Simulation summary

* HgSiN2 in P3m1: MACE-MPA-0 (machine-learned potential) heat of formation 0.14 eV per atom
* Al2Cr2MoNbC2 in P3m1, no. 156, 1 + 1 superlattice: LDA heat of formation -0.28 eV per atom
* Co-Cu-Al compound CoCuAl2 in P21, no. 4: GGA-PBEsol heat of formation -0.39 eV per atom
* InTe (indium telluride), 2D sheet: r²SCAN (remark: doubtful: it includes the strain energy of another functional's geometry) heat of formation -0.46 eV per atom
* Sc4AlInN6 (scandium aluminum indium nitride) in Pmmn, no. 59, 2 + 2 superlattice: PET-OMAD-S (machine-learned potential) heat of formation -1.51 eV per atom
* NbTe4 (niobium telluride) in P4/mcc, no. 124: PET-OMat-S (machine-learned potential) heat of formation -0.33 eV per atom
* Ba-Pt-Al compound BaPtAl in P-6m2, no. 187: GGA-PBE (remark: doubtful: it includes the strain energy of another functional's geometry) heat of formation -0.70 eV per atom
* PtPdSi2 (platinum palladium silicide) in P21/m, no. 11: GGA-PBE heat of formation -0.62 eV per atom
* Ba2ZrSnO6 (barium zirconium tin oxide) in P4/mmm, no. 123: MACE-MPA-0 (machine-learned potential) heat of formation -2.86 eV per atom
* Ba2NbTiO6 (barium niobium titanium oxide) in P4/mmm, no. 123: GGA-PBE (remark: doubtful: it includes the strain energy of another functional's geometry) heat of formation -2.96 eV per atom
* ZrHfSiGeO8 in P2, no. 3, 2 + 2 superlattice: GGA-PBE (remark: doubtful: it includes the strain energy of another functional's geometry) heat of formation -2.78 eV per atom
* LiInAu2B4C4 in P-3m1, 1 + 1 superlattice: vdW-DF-cx (remark: doubtful: it includes the strain energy of another functional's geometry) heat of formation 0.31 eV per atom
* Ni3Sn2BiSb (nickel tin bismuth antimonide) in Pm, no. 6, 2 + 2 superlattice: GGA-PBEsol heat of formation -0.20 eV per atom
* NbS2, sheet: PBE+D3(BJ) heat of formation -1.08 eV per atom
* TiTa2VC2 in Pm: GGA-PBE heat of formation -0.61 eV per atom
* FeCrCN in P3m1, no. 156, 2 + 2 superlattice: PET-OMat-S (machine-learned potential) heat of formation 0.05 eV per atom
* NbSbTe8 in P422, no. 89, 1 + 1 superlattice: GGA-PBE heat of formation -0.08 eV per atom
* W2NbTaGe2Si6 in Pc, no. 7, 2 + 2 superlattice: r²SCAN heat of formation -0.27 eV per atom
* rock-salt AlP: GGA-PBE heat of formation -0.34 eV per atom [experiment: AlP (zinc blende, F-43m): formation enthalpy = -167 kJ/mol (298 K)]
* cubic CrN: vdW-DF-C09 (remark: not the ground state; doubtful: it includes the strain energy of another functional's geometry) heat of formation -0.75 eV per atom [experiment: formation enthalpy = -29.8 kcal/mol (298 K)]
* HgCd3S2Te2 in P3m1, no. 156: GGA-PBEsol heat of formation -0.37 eV per atom
* rhombohedral BiAlO3 in R3c: LAK (remark: doubtful: it includes the strain energy of another functional's geometry) heat of formation -2.30 eV per atom
* TiNb2CN2 in Pm, no. 6: PET-OMAD-S (machine-learned potential) heat of formation -1.00 eV per atom
* Sn2Si3Ge3 in Pm, no. 6, 1 + 1 superlattice: GGA-PBEsol heat of formation 0.08 eV per atom